DFT results

With r²SCAN, we obtain for CaHg3 (P63/mmc) a V/N of 24.5 A^3/atom.

With r2SCAN+rVV10, we obtain for CsNdCdTe₃ (Cmcm, #63) a κ_ph,a (300 K, r2SCAN BTE) of 1.41 W/mK, a BTE-calculated b-direction phonon thermal conductivity κ_ph at 300 K in r2SCAN of 0.40 W/mK, a lattice contribution to the c-axis thermal conductivity at 300 K from Boltzmann transport theory at the r2SCAN level of 0.91 W/mK, a cutoff MFP giving half of the total lattice thermal conductivity at 300 K by the BTE with the r2SCAN meta-GGA of 14.0 nm, an average lattice thermal conductivity κ_L at 300 K without isotope scattering (Boltzmann transport equation, r2SCAN) of 0.91 W/mK and a 4ph scattering rate Γ_4ph normalised by the total rate for heat-carrying modes at 300 K (BTE with r2SCAN force constants) of 13.3 %.

With the Boltzmann equation for a metal (on r2SCAN's electron-phonon coupling, with PBEsol's spin-orbit correction), we obtain for Hf3Sn (I4/mmm) an electron MFP at 300 K (r²SCAN, incl. SOC correction if any) of 5.3 nm, a resistivity due to phonon scattering at 300 K, calculated with the r2SCAN functional and any correction for spin-orbit interaction of 33.62 μΩ-cm, a line resistivity at 8 nm linewidth and 300 K (square cross-section, r2SCAN with any spin-orbit coupling correction) of 50.3 μΩ-cm, an electron Drude lifetime τ_D at T = 300 K from r2SCAN, with spin–orbit correction if any of 10.2 fs, a resistivity anisotropy ρ_max/ρ_min of 1.31 and an e-ph-limited resistivity at 300 K, minimised over current direction of 30.96 μΩ-cm.

Calculations on a (21-31)-oriented Tm₃CrO₆ surface (R-3, #148) with r²SCAN yield a surface energy σ of 1.52 J/m2.

Calculations on Ba2Rh2Sn (Immm) with PBEsol yield an e-ph-limited resistivity at 300 K, minimised over current direction of 64.28 μΩ-cm, a resistivity anisotropy ρ_max/ρ_min of 3.80, a resistivity due to phonon scattering at 77 K, calculated with Ziman's formula of 22.00 μΩ-cm, a temperature coefficient of resistivity (TCR) due to electron-phonon scattering at 300 K of 0.340 % per K, a Drude relaxation time at 300 K of 4.0 fs and a plasma frequency (PBEsol) of 3.51 eV.

With r2SCAN, intrinsic part, bands filled at 300 K, we obtain for TaMoN (P4/nmm) a r²SCAN intrinsic SHC for a spin current polarized along its flow direction of 198 ħ/e S/cm and an intrinsic spin Hall conductivity calculated with r²SCAN of -72 ħ/e S/cm.

Calculations on BaFe₂OS₂ (Pmmn, #59) with r²SCAN yield a shear elastic modulus of 29 GPa and a Young's modulus (Y) of 73 GPa.

When Ti2O3 (corundum type, R-3c) is measured, the thermal conductivity is 4.4 W/(m K) (298 K, lattice part). Calculations on Th2S3-type Ti2O3 (Pnma) with HSE06 yield a lattice thermal conductivity along the a axis at 300 K from the Boltzmann transport equation with HSE06 of 15.60 W/mK, a κ_lat along the b axis at 300 K from the phonon Boltzmann equation in HSE06 of 28.05 W/mK, a lattice part of the thermal conductivity parallel to c at 300 K (Boltzmann transport theory, HSE06 hybrid DFT) of 13.74 W/mK, a thermal-conductivity-weighted median phonon mean free path at 300 K from HSE06 BTE calculations of 31.5 nm, a κ_L,avg (300 K, isotopically pure, BTE, HSE06) of 19.81 W/mK and a four-phonon scattering fraction for heat-carrying phonons at 300 K (BTE, HSE06) of 1.8 %.